DFT results

c-Si / PBEsol / theoretical density 2.324 g/cm³ / nearest-neighbor distance averaged over all atoms 2.354 Å / lattice constant a 5.435 Å / min. NN distance for Si 2.354 Å [experimental value: density = 2.33 g/cm³ (diamond type), a = 5.43 Å (298 K)]
Sr₂RuSnO₆ in #127 / PBEsol / theoretical density 6.521 g/cm³ / nearest-neighbor distance averaged over all atoms 2.115 Å / lattice constant a 5.519 Å / lattice constant c 8.211 Å
Al₂AsSb in #160 / PBEsol / theoretical density 3.996 g/cm³ / nearest-neighbor distance averaged over all atoms 2.518 Å
Pd₃Li₃Al₂ in #25 / PBE / theoretical density 5.695 g/cm³ / nearest-neighbor distance averaged over all atoms 2.641 Å / lattice constant a 4.257 Å / unit cell dimension b 5.656 Å / lattice constant c 4.772 Å / Li-site bond length averaged over the 12 nearest neighbours 2.736 Å